With r2SCAN and r2SCAN+rVV10, we obtain for lithium formate monohydrate (CH3LiO3) a maximum Pockels coefficient r_max of 1.84 pm/V, a (n³r)_max of 5.95 pm/V and a largest electro-optic n³r normalised to the permittivity along the field of 1.61 pm/V.
With r2SCAN, we obtain for Cu2 Na2 S4 Zr1 (C2/m, monoclinic) a Na rms displacement from equilibrium along a, ⟨u_a²⟩^(1/2), at 298 K of 0.168 angstrom, an rms displacement of Na along the b axis at 298 K of 0.150 angstrom, a square root of the c-axis mean-square displacement (MSD) of Na at 298 K of 0.166 angstrom, a Cu rms displacement from equilibrium along a, ⟨u_a²⟩^(1/2), at 298 K of 0.111 angstrom, an rms displacement of Cu along the b axis at 298 K of 0.119 angstrom and a square root of the c-axis mean-square displacement (MSD) of Cu at 298 K of 0.132 angstrom.
Calculations on Mg2Ni3O8 (C2/m) with r2SCAN+U yield a frequency of the highest polar LO mode of 727 cm^-1.
Calculations on CB electrons in rubidium niobate (RbNbO3) (P-1, triclinic) with r2SCAN + spin-orbit coupling (remark: The electrons are so heavy that they may hop rather than move in bands, which the calculation assumes) yield a peak τ-scaled power factor σS²/τ at 300 K of 4.2 ×10¹⁰ W/(m K² s), a peak τ-scaled power factor σS²/τ at 600 K of 7.2 ×10¹⁰ W/(m K² s) and a peak τ-scaled power factor σS²/τ at 900 K of 8.4 ×10¹⁰ W/(m K² s).